Q: What does DFT (r2SCAN) give for ZnO (space group P63mc) (WZ, uniaxial strain ⊥ (0001), laterally clamped)?
A: The initial uniaxial-strain modulus is 220 GPa.